At the rev-vdW-DF2 level, the band of the bend of GeH bonded to three Si (2 modes per cell) at the reacting site after the step Cl* + H* → HCl(g) (with one atom from each of two neighbouring top atoms that aren't dimerised (SiH-Cl and GeH-H); each site atom also has an outer H) on (001) face of silicon (2×1 structure, rest of the surface covered with H) (2.4 nm² surface cell) (remark: the product may have lower forms) shows a harmonic wavenumber (intensity-weighted mean) of 541 cm-1.

At the rev-vdW-DF2 level, the band of the symmetric Mo-Cl stretch of Cl bonded to Mo (one mode per cell) at the reacting site before the step O-MoCl4* + H2O → O-MoCl3(OH)* + HCl (earlier: MoCl5 binds at O-H and loses Cl as HCl) on (101) surface of α-cristobalite SiO2 with 4.9 Q³ silanols/nm² (1.6 nm² surface cell) (remark: such values missed their lab check in r2SCAN+rVV10; less sure, as it couples to atoms that were held) shows a harmonic wavenumber of 391 cm-1.